Al(CH3CH(CH2)CH3)Cl2 adsorbed on Al-terminated Al3Ta(110) / rev-vdW-DF2 / zero-point energy change on adsorption: -0.01 eV / net Bader charge on the adsorbate: -0.94 e / work function change on adsorption (one adsorbate per 1.4 nm²): 0.25 eV / highest harmonic wavenumber of the adsorbate: 2989 cm-1
pristine Mo(110), reaction nPrCOOH → C4H7O* + O* + H* (in which further bonds part too; nPrCOOH = butanoic acid), 1.12 nm² cell / r2SCAN+rVV10 / O-H distance at the transition state (a bond that the reaction breaks): 1.24 Å / lower bound on the transition state's imaginary frequency: 1383 cm-1 / zero-point correction to the transition-state energy (relative to the separated reactants): -0.24 eV
SiH2F2 adsorbate on the silicon-terminated (112) face of tetragonal-phase WSi2 / rev-vdW-DF2 (remark: this method missed its lab check on binding energies) / harmonic free energy of adsorption at 10 Pa (200 °C): 0.84 eV / harmonic free energy of adsorption at 10 Pa (300 °C): 1.05 eV / harmonic free energy of adsorption at 10 Pa (400 °C): 1.26 eV
HfO2 (Pca21), C on O's site next to F on O's site, in its lowest form at each charge / HSE06 (remark: unreliable, as a carrier is only weakly bound; not checked against measurements) / slope of the formation energy with tensile biaxial strain in the (001) plane (charge -3, Fermi level at the valence band top): -124 meV/% / slope of the formation energy with tensile strain under uniaxial stress along [100] (charge -3, Fermi level at the valence band top): 24 meV/%
4H-SiC (P63mc), Sb migration by the vacancy mechanism, path: the lowest for long-range travel, on Si's site, paired with a vacancy of Si, charge -2 / PBEsol (remark: a rival form or path lies close; not checked against measurements) / migration volume (positive if pressure raises the barrier): -2.3 Å³
HCl-adsorbed rutile SnO2(110) (surface density 2.3 HCl nm⁻², no preadsorbed species), reaction HCl(g) → HCl(surface, split or whole), 1.29 nm² cell / HSE06//r2SCAN+rVV10 (remark: not checked against measurements; sensitive to the slab's thickness) / mean reaction energy (from zero up to this coverage): -2.15 eV / mean reaction energy (from 1.6 per nm² up to this coverage): -2.03 eV
dried amorphous SiO2 substrate with exposed, strained silicon sites and 1.4 × 10¹⁴ free OH groups per cm², C atom (bonded to H, 2 C and Ru; one of 5 alike) of intact adsorbed (2,4-dimethylpentadienyl)(ethylcyclopentadienyl)ruthenium, coverage 0.69 per nm² / HSE06 ΔSCF on r2SCAN+rVV10 geometries (remark: not checked against measurements; one small patch, and a learned potential made the glass; the surface is metastable, as it has a lower form) / core-level C 1s binding-energy shift (relative to C bonded to H, 2 C and Ru in gaseous Ru(EtCp)(dmpd), 1.42, 1.43 and 2.20 Å from its heavy neighbours): 2.04 eV
CH3NC(CH3)NCH2 adsorbed at the Ni-terminated (100) face of δ-Ni2Si, with axes b < a < c / rev-vdW-DF2 / zero-point energy change on adsorption: 0.07 eV / net Bader charge on the adsorbate: -0.86 e / work function change on adsorption (one adsorbate per 1.05 nm²): -1.03 eV / highest harmonic wavenumber of the adsorbate: 3056 cm-1
ordered Sc0.125Al0.875N (Cm), Zr_Sc, an ordered alloy / DD-RSH-CAM / distance from the Zr atom to its nearest neighbour, N (charge +1): 2.01 Å / displacement of the Zr atom from the lattice site (charge +1): 0.02 Å / distance from the Zr atom to its nearest neighbour, N (charge 0): 2.04 Å / displacement of the Zr atom from the lattice site (charge 0): 0.17 Å / distance from the Zr atom to its nearest neighbour, N (charge -1): 2.11 Å / displacement of the Zr atom from the lattice site (charge -1): 0.32 Å
a-InGaZnO (In:Ga:Zn = 1:1:2), O atom (bonded to 1 Ga and 2 Zn at 1.85 to 1.95 Å), defect-free, quenched sample 5 / r2SCAN (remark: such values missed their lab check; a learned potential made the glass) / quadrupole coupling C_Q of ¹⁷O: 4.39 MHz / field-gradient asymmetry η: 0.12
ML NbOCl2 (structure type: NbOI2), lowest form kept from a search in a 1×1 cell, on the polar form's lattice, space group P2/m / r2SCAN+rVV10 (remark: not checked against measurements; only roughly relaxed, and may have returned to the polar or another known form) / energy relative to the polar form: 10.00 meV per 8-atom cell / magnitude of the electrostatic potential step across it: 0.000 V / thickness between its outer atomic planes: 3.91 Å
the reaction Ru(CH2CHCHCH2)* → Ru* + CH2CHCHCH2* on Ru(10-15) / harmonic transition-state theory on r2SCAN+rVV10//rev-vdW-DF2 (remark: the same calculation in rev-vdW-DF2 missed its lab check on barriers) / log10 of the forward rate constant in s⁻¹ (200 °C): 3.0 / log10 of the forward rate constant in s⁻¹ (300 °C): 4.8 / log10 of the forward rate constant in s⁻¹ (400 °C): 6.0 / log10 of the backward rate constant in s⁻¹ (300 °C, per site at unit coverages): 3.7